{"compound": "low-density amorphous InGaZnO4 (5.53 g/cm³) with one O atom replaced by F", "method": "HSE06 hybrid DFT", "remark": "a learned potential made the glass; not checked against measurements; some of the neutral vacancies are shallow in r2SCAN, and may ionise in a larger cell", "standard deviation over sites of the Fermi level, counted upwards from the conduction band minimum, at which the ion takes two electrons and parts into a neutral O vacancy and a distant ion (charge +1) [eV]": 0.19}